Crystal & Symmetry & Functional & Theoretical electronic band gap [eV] \\
\hline
ZnAlSbTe & Pmm2, no. 25 & HSE06 & 1.31 \\
alpha-KNO3 & Pnma & HSE06+D3 & 5.10 \\
Y2FeCrO6 & P21/c & r2SCAN+U & 1.94 \\
Cu$_{2}$SiSe$_{3}$ & Cc, no. 9 & DD-RSH-CAM with spin-orbit coupling & 1.78 \\